First-principles data

[PBEsol on HSE06 geometries] InGaZnO4 (space group P2/m), Zn on In's site, Ga and Zn ordered in rows, charge 0, spin 1/2, on the In site with 6 O at a mean 2.19 Å, about C2h symmetry, nucleus: In with 6 O at 2.16 to 2.23 Å, 2.18 Å from the atom with the most spin, mean of 4 alike (remark: the isotropic part lacks core polarization): Fermi contact hyperfine parameter a of ¹¹⁵In = -21.0 MHz, anisotropic ¹¹⁵In hyperfine interaction constant b (A∥ = a + 2b) = -0.25 MHz
[optB88-vdW//r2SCAN+rVV10] amorphous Si3N4 surface with 4.3 NH2 nm⁻² and 4.3 NH nm⁻², reaction [CHO2]* + MoCl5 → Cl* + [CHO2]MoCl4 at a full inhibitor layer of HCOOH (bound by HCOOH + NH2* → CHO2* + NH3; 4.3 per nm²), less one molecule per cell,, 1.16 nm² cell (remark: not checked against measurements; its edge-sharing tetrahedra may be unusually reactive; one patch of a glass that a learned potential made; the separated products may be too high; the slab has a lower form): ΔEr for non-interacting reactants going to non-interacting products = 0.18 eV
[PBEsol on r2SCAN geometries] ZrN (space group Fm-3m), Pt on Zr's site, rich limits set by the pure elements or spontaneous vacancies, ignoring other compounds (remark: not checked against measurements): defect formation energy of dissolved Pt, Zr-rich chemical potentials, bulk Pt reference = 5.29 eV, defect formation energy of dissolved Pt, N-rich chemical potentials, bulk Pt reference = 2.32 eV
[CCSD(T)//ωB97X-D3(BJ)] dissociative electron ionisation of an isolated SbH2Br molecule into SbHBr⁺, atomic hydrogen and 2 outgoing electrons (remark: not checked against measurements): thermochemical threshold at 0 K = 10.96 eV
[r2SCAN ΔSCF on r2SCAN+rVV10 geometries] Rh(111) (clean surface), C atom (in CO; bonded to O, and to 3 Rh of the surface; one of 2 alike) of reacted dicobalt hexacarbonyl tert-butylacetylene (split into C10H10Co2O4 (on Rh) and 2 × CO (on Rh)), coverage 1.01 per nm² (remark: its lab check passed, but had no case like this; other products may be lower): C 1s core-electron binding energy (CEBE) from EF on a scale anchored to one measured line = 285.23 eV
[DD-PBE0 on r2SCAN geometries] an extra Zn atom in hydrogenated amorphous silicon carbonitride (SiCN:H) with 39% H, mean over cells' lowest sites (remark: not checked against measurements; the glass is a bond-switching model): (2+/0) transition level above the valence band = 1.95 eV
[RPBE//r2SCAN+rVV10] H-covered GaN(0001), strained by −1.5% in its plane, reaction H* + H* → H2(g) (recombinative desorption) at two neighbouring top atoms (Ga-H and Ga-H), H on three top atoms in four, 1.02 nm² cell (remark: r2SCAN+rVV10 missed its lab check on barriers): activation energy barrier (Ea) = 2.38 eV, reverse activation energy from the adsorbed products = 0.34 eV
[B2GP-PLYP-D3(BJ)//ωB97X-D3(BJ)] gas-phase dissociative ionization e⁻ + SnCl3(StBu) → SnCl3⁺ + StBu + 2 e⁻ (remark: not checked against measurements): thermochemical threshold at 0 K = 11.56 eV
[scalar-relativistic CCSD(T)] isolated neutral Li–S atom pair, lowest electronic state found, head-on collision, by centre-of-mass energy (remark: not checked against measurements): closest-approach distance at 3000 eV = 0.1157 Å
[vdW-DF2] chlorine adatom on a clean copper (111) surface, coverage 1.14 per nm²: shortest Cl-Cu bond length between adsorbate and surface = 2.48 Å
[rev-vdW-DF2] the reaction TiHF3* → TiF3* + H* on Al-terminated Al3Ti(110): stretched Ti-H bond length in the TS geometry (bond breaking) = 3.09 Å, magnitude of the imaginary vibrational wavenumber at the saddle point, slab kept rigid = 372 1/cm, q_Bader(ads) at the TS = -2.20 e, zero-point vibrational energy correction to the forward reaction barrier = -0.09 eV
[rev-vdW-DF2//r2SCAN+rVV10] GaMe3 adsorbed on fluorinated rutile SnO2(110), with 4.7 terminal F and 4.7 bridging F per nm², coverage 0.78 per nm², reacted: split into GaCH3 (on F and O) and C2H6 (unbound), 2 Ga-C bonds opened and 1 C-C bond formed (remark: not checked against measurements; electrons probably enter the slab's conduction band, so it's sensitive to the cell and method; depends on the slab's thickness; other products may be lower): reactive adsorption energy relative to the gas-phase molecule (negative = exothermic) = -3.22 eV